Calculated properties

According to SevenNet-0 (machine-learned potential), TaW2VP4 (C2, no. 5) has a formation energy per atom of -0.6 eV/atom.

According to HSE06, CuRh3Al4 (Im-3m, no. 229) has a theoretical E_gap of 0.0 eV.

At the PET-MAD-S 1.6 (machine-learned potential) level, Ta2W4Mo (R-3m, no. 166) (+0.8% [0001] uniaxial strain) shows a min. optical phonon freq. at Γ (imag. as negative) of 114.8 1/cm.

According to OFR2, ZnCdO2 (P-6m2, no. 187) (remark: doubtful: the cell and its end members may not have kept one structure) has an energy relative to the composition-weighted average of CdO and ZnO in their P63/mmc forms of 121.1 meV atom⁻¹.

According to PBEsol, SrZnCdF6 (P312) has a static dielectric constant ε_0 of 8.

According to PBEsol, La5NaS8 (I-4, no. 82) has an electron band mass of 0.66 mₑ.

At the r²SCAN+D4 level, MgZn5S2Se2Te2 (P1) shows a theoretical E_gap of 1.7 eV.

At the LDA level, Hf3NbCN3 (Pmmm, no. 47) shows a DOS within ~0.2 eV of E_F of 0.292 states/eV per atom.

According to PET-OMat-S (machine-learned potential), RhAl3 (P63/mmc, no. 194) has a shear modulus (VRH average) of 51.51 GPa, a VRH-averaged elastic modulus E of 136.6 GPa, a C11 of 218.7 GPa, a C12 of 136.8 GPa, a C13 of 51.07 GPa and a C33 of 262.7 GPa.

At the HSE06 level, ZrTi2CuGa2 (I4/mmm, no. 139) shows a theoretical E_gap of 0.0 eV.

At the PBEsol level, AuAlSe2 (R-3m, no. 166) shows a static dielectric constant ε_0 of 12.

According to HSE06, TiCuIn (P63/mmc, no. 194) (remark: without LO-TO splitting) has a maximum zone-center phonon frequency (no LO-TO splitting) of 231 1/cm.

According to r2SCAN, Cd2Zn (C2/m, no. 12) has an atomic volume of 20 A^3/atom.

According to HSE06, VNi5 (F-43m) has a formation energy per atom of 0.2 eV/atom.

At the PET-OMat-S (machine-learned potential) level, HfZn7 (Fm-3m) (remark: without LO-TO splitting) shows a maximum zone-center phonon frequency (no LO-TO splitting) of 184 1/cm.

According to optB88-vdW, ScCo3C (Pm-3m, no. 221) has a DOS within ~0.2 eV of E_F of 0.458 states/eV per atom.

At the vdW-DF-cx level, CaPbC4N4S4 (C2, no. 5) (remark: doubtful: it includes the strain energy of another functional's geometry) shows a formation energy per atom of -0.2 eV/atom.

At the GFN1-xTB (tight binding) level, InGaBAlP4 (Pm, no. 6) (-3.6% [001] uniaxial strain) shows a min. optical phonon freq. at Γ (imag. as negative) of 32.68 1/cm.

At the optPBE-vdW level, Bi2Sb4O8S (P-1, no. 2) shows a m_h* (harmonic average over directions) of 1.191 mₑ.

At the PET-OMat-S (machine-learned potential) level, BeCdSi2Bi4 (I-4) shows a shear modulus (VRH average) of 19.46 GPa, a VRH-averaged elastic modulus E of 50.40 GPa, a C11 of 58.06 GPa, a C12 of 33.16 GPa, a C13 of 31.93 GPa and a C33 of 58.96 GPa.

At the SevenNet-0 (machine-learned potential) level, FeRu3Al4 (P4/mmm, no. 123) shows a C44 of 79.19 GPa, a Poisson's ratio from the Hill-averaged bulk and shear moduli of 0.314, a longitudinal sound velocity v_l (polycrystalline) of 5.837 km/s, a shear sound speed (polycrystalline) of 3.041 km/s and a Debye temperature from elastic wave velocities of 427.4 K.

At the PBEsol level, Zr2VZn (P4/mmm, no. 123) (with the lattice vectors of Ti2VZn) shows a DOS within ~0.2 eV of E_F of 0.978 states/eV per atom, an average Fermi velocity of 3.323 10⁵ m/s, a polarization-averaged intraband plasma energy of 5.366 eV, an ab-plane unscreened plasma frequency of 5.732 eV, a Drude ħω_p (c-axis component) of 4.545 eV and a mean ρ_0 × λ over crystal directions of 7.260 10⁻¹⁶ Ω m².

According to HSE06, Fr4Na4Te3Se (I4mm, no. 107) (+2% [110] uniaxial strain) (remark: without LO-TO splitting) has a maximum zone-center phonon frequency (no LO-TO splitting) of 179 1/cm.

According to optPBE-vdW, TiRu2IrAl2 (Cmmm, no. 65) has a Debye temperature from elastic wave velocities of 461.2 K.